I-covered Ru(0001) at a coverage of 4.0 I atoms/nm², starting from the clean surface, reaction 1/2 I2(g) → I(surface), 0.76 nm² slab cell by rev-vdW-DF2//r²SCAN+rVV10 (remark: r2SCAN+rVV10 missed its lab check) => avg. reaction energy, zero to current coverage -2.50 eV, average ΔE of reaction over the coverage range from 1.3 per nm² to the present coverage -2.52 eV
initially bare Si0.5Ge0.5(100), with buckled dimers (p(2×2)), after adsorbing 9.8 Cl per nm², reaction 1/2 Cl2(g) → Cl(surface), 1.23 nm² cell by r²SCAN+rVV10 (remark: this method missed its lab check on metals; a rebuilt layer, which a real surface needn't reach; one random arrangement of the alloy) => avg. reaction energy, zero to current coverage -2.25 eV, average ΔE of reaction over the coverage range from 8.2 per nm² to the present coverage -1.86 eV
H-terminated 4H-SiC(000-1) (one H per top C) with 9.2 H per nm² replaced by Br, reaction H(surface) + 1/2 Br2(g) → Br(surface) + 1/2 H2(g), 0.98 nm² slab cell by r²SCAN+rVV10 (remark: this method missed its lab check on metals; a rebuilt layer, which a real surface needn't reach; on the hexagonally stacked one of this polytype's two terraces) => avg. reaction energy, zero to current coverage 0.80 eV
S-covered Al(100) at a coverage of 18.9 S atoms/nm², starting from the clean surface, reaction S(g) → S(surface), 1.27 nm² slab cell by rev-vdW-DF2//r²SCAN+rVV10 (remark: r2SCAN+rVV10 missed its lab check; a rebuilt layer, which a real surface needn't reach) => avg. reaction energy, zero to current coverage -5.07 eV
Br-covered Rh(100) at a coverage of 7.0 Br atoms/nm², starting from the clean surface, reaction HBr(g) → Br(surface) + 1/2 H2(g), 1.15 nm² slab cell by rev-vdW-DF2//r²SCAN+rVV10 (remark: r2SCAN+rVV10 missed its lab check; its electronic state is in doubt; r2SCAN+rVV10's magnetism here may be an artefact) => avg. reaction energy, zero to current coverage -1.63 eV
Si(110):H with one H on every top-layer Si atom, after uptake of 2.4 HF per nm², reaction HF(g) → HF(surface, split or whole), 1.25 nm² slab cell by r²SCAN+rVV10 (remark: this method missed its lab check on metals; a rebuilt layer, which a real surface needn't reach) => average ΔE of reaction over the coverage range from 1.6 per nm² to the present coverage -0.94 eV
O-covered Nb(110) at a coverage of 4.3 O atoms/nm², starting from the clean surface, reaction H2O(g) → O(surface) + H2(g), 0.92 nm² slab cell by rev-vdW-DF2//r²SCAN+rVV10 (remark: r2SCAN+rVV10 missed its lab check) => avg. reaction energy, zero to current coverage -2.55 eV
hydroxylated, reconstructed tetragonal SrTiO3(001) with a SrO termination, twofold Sr-bridging OH and lattice OH, after adsorbing 5.0 HCl per nm², reaction HCl(g) → HCl(surface, split or whole), 1.21 nm² slab cell by HSE06//r²SCAN+rVV10 (remark: not checked against measurements; a rebuilt layer, which a real surface needn't reach) => avg. reaction energy, zero to current coverage -1.60 eV, average ΔE of reaction over the coverage range from 3.3 per nm² to the present coverage -1.39 eV
bixbyite Y2O3(111) − 9.3 O/nm² + 9.3 S/nm² (exchange on the bare surface), reaction O(surface) + 1/2 S2(g) → S(surface) + 1/2 O2(g), 1.94 nm² slab cell by rev-vdW-DF2//r²SCAN+rVV10 (remark: not checked against measurements; a rebuilt layer, which a real surface needn't reach) => avg. reaction energy, zero to current coverage 1.90 eV
GaN (10-10) surface, bare before adsorption, with 12.2 × 10¹⁴ F atoms/cm² adsorbed, reaction 1/2 F2(g) → F(surface), 0.99 nm² slab cell by rev-vdW-DF2//r²SCAN+rVV10 (remark: not checked against measurements; a rebuilt layer, which a real surface needn't reach; this coverage is unstable against its neighbours, or a lower structure was missed) => average ΔE of reaction over the coverage range from 8.1 per nm² to the present coverage -2.59 eV
fluorinated anatase TiO2(101) (5.2 nm⁻² terminal F, 5.2 nm⁻² bridging F) after O→F exchange of 0.9 O nm⁻², 2 F per O, reaction O(surface) + F2(g) → 2 F(surface) + 1/2 O2(g), 1.16 nm² slab cell by rev-vdW-DF2//r²SCAN+rVV10 (remark: not checked against measurements; a rebuilt layer, which a real surface needn't reach) => avg. reaction energy, zero to current coverage -3.20 eV
initially bare CoSi2(111), ending in a Si-Co-Si trilayer, after adsorbing 0.9 N per nm², reaction NH3(g) → N(surface) + 3/2 H2(g), 1.10 nm² cell by rev-vdW-DF2//r²SCAN+rVV10 (remark: not checked against measurements; a rebuilt layer, which a real surface needn't reach; r2SCAN+rVV10's magnetism here may be an artefact) => avg. reaction energy, zero to current coverage 0.81 eV
amorphous HfO2 with 7.5 HCl nm⁻² adsorbed on the clean surface, reaction HCl(g) → HCl(surface, split or whole), 1.20 nm² slab cell by r²SCAN+rVV10 (remark: not checked against measurements; a rebuilt layer, which a real surface needn't reach; one patch of a glass that a learned potential made) => average ΔE of reaction over the coverage range from 5.0 per nm² to the present coverage -0.78 eV
Br-covered W(110) at a coverage of 7.1 Br atoms/nm², starting from the clean surface, reaction 1/2 Br2(g) → Br(surface), 0.85 nm² slab cell by RPBE//r²SCAN+rVV10 (remark: r2SCAN+rVV10 missed its lab check) => avg. reaction energy, zero to current coverage -1.89 eV, average ΔE of reaction over the coverage range from 4.7 per nm² to the present coverage -1.44 eV
surface-fluorinated α-Al2O3(0001) having 15.3 bridge-bonded F/nm² and then taking up 2.9 HF/nm², reaction HF(g) → HF(surface, split or whole), 1.37 nm² slab cell by HSE06//r²SCAN+rVV10 (remark: not checked against measurements; a rebuilt layer, which a real surface needn't reach) => avg. reaction energy, zero to current coverage -0.57 eV, average ΔE of reaction over the coverage range from 1.5 per nm² to the present coverage -0.75 eV
Ge(100)-(2×1), with one H on each dimer atom, after replacing 6.3 H per nm² by Br, reaction H(surface) + HBr(g) → Br(surface) + H2(g), 1.28 nm² cell by (RPA+rSE)@PBEsol//r²SCAN+rVV10 (remark: r2SCAN+rVV10 missed its lab check on metals) => avg. reaction energy, zero to current coverage -0.88 eV
HF-exposed α-quartz SiO2(0001), 9.7 F nm⁻², with 2.8 HF nm⁻² adsorbed, reaction HF(g) → HF(surface, split or whole), 1.44 nm² slab cell by rev-vdW-DF2//r²SCAN+rVV10 (remark: not checked against measurements; a rebuilt layer, which a real surface needn't reach) => avg. reaction energy, zero to current coverage -0.50 eV, average ΔE of reaction over the coverage range from 1.4 per nm² to the present coverage -0.55 eV
GaAs (110) surface, bare before adsorption, with 3.0 × 10¹⁴ F atoms/cm² adsorbed, reaction 1/2 F2(g) → F(surface), 1.35 nm² slab cell by r²SCAN+rVV10 (remark: this method missed its lab check on metals; a rebuilt layer, which a real surface needn't reach) => avg. reaction energy, zero to current coverage -3.64 eV, average ΔE of reaction over the coverage range from 1.5 per nm² to the present coverage -4.03 eV
Cl-covered Pd(111) at a coverage of 1.3 Cl atoms/nm², starting from the clean surface, reaction HCl(g) → Cl(surface) + 1/2 H2(g), 0.79 nm² slab cell by r²SCAN+rVV10 (remark: this method missed its lab check; its electronic state is in doubt; r2SCAN+rVV10's magnetism here may be an artefact) => avg. reaction energy, zero to current coverage -1.16 eV
Cl-covered Co(0001) at a coverage of 14.3 Cl atoms/nm², starting from the clean surface, reaction 1/2 Cl2(g) → Cl(surface), 0.63 nm² slab cell by RPBE//r²SCAN+rVV10 (remark: r2SCAN+rVV10 missed its lab check; a rebuilt layer, which a real surface needn't reach) => avg. reaction energy, zero to current coverage -1.08 eV, average ΔE of reaction over the coverage range from 9.5 per nm² to the present coverage -0.46 eV
surface formed by adsorbing H atoms on bare bixbyite In2O3(111) at an areal density of 20.3 nm⁻², reaction 1/2 H2(g) → H(surface), 1.78 nm² slab cell by r²SCAN+rVV10 (remark: not checked against measurements; a rebuilt layer, which a real surface needn't reach; electrons probably enter the slab's conduction band, so it's sensitive to the cell and method) => average ΔE of reaction over the coverage range from 13.5 per nm² to the present coverage 0.16 eV
InP (110) surface, bare before adsorption, with 0.7 × 10¹⁴ O atoms/cm² adsorbed, reaction H2O(g) → O(surface) + H2(g), 1.47 nm² slab cell by RPBE//r²SCAN+rVV10 (remark: r2SCAN+rVV10 missed its lab check on metals; this coverage is unstable against its neighbours, or a lower structure was missed) => avg. reaction energy, zero to current coverage 0.80 eV
rearranged form of bare monoclinic ZrO2(001), after replacing 0.9 O per nm² by 2 Cl each, reaction O(surface) + Cl2(g) → 2 Cl(surface) + 1/2 O2(g), 1.07 nm² cell by rev-vdW-DF2//r²SCAN+rVV10 (remark: not checked against measurements) => avg. reaction energy, zero to current coverage -1.99 eV